Within LDA, a SnSe$_2$-supported ZrSSe layer (S-Zr-Se bottom to top) in the registry halfway between AbC AbC and AbC BcA (stacking listed bottom to top, anions in uppercase, layers strained to a common in-plane lattice constant) (remark: not checked against measurements) is found to have a bilayer energy minus that of the AbC AbC stacking sequence of 23.72 meV per unit cell, a vertical separation between the closest atomic planes of neighboring layers of 2.979 Å and a potential step (top vacuum minus bottom vacuum) of -96.1 mV.